Computed values

HSE06 predicts that Hg10Au3AgMg2 in #8 has a formation energy of -0.1 eV/atom.
HSE03 predicts that FeLa2BaO6 in #148 has a magnetic moment of 0.2 μB/atom.
PBEsol predicts that Y2BiTe in Imma has a formation energy of -1.2 eV/atom.
WC gives ordered Nb0.375Ta0.625 in #123 a density of states within about 0.2 eV of the Fermi level of 1.402 states/eV per atom.
r2SCAN+D3(BJ) predicts that C9H6AuClN3PS3 in #2 (pressure: 2 GPa) has a computed smallest direct gap of 2.991 eV.
rVV10 predicts that Pd3Sb2S8 in #164 has a hole mass (harmonic mean over directions) of 1.412 m_e.
PET-OMat-S (machine-learned potential) gives Cr3Te4 in #148 (remark: without LO-TO splitting) a highest zone-center phonon of 293 cm-1.
r2SCAN predicts that Hg3ZnSe4 in Amm2 (+1.5% biaxial strain in the (100) plane, other dimensions held) has an energy relative to the unstrained cell of 4.384 meV/atom and a mean in-plane stress, positive in tension of 1.695 GPa.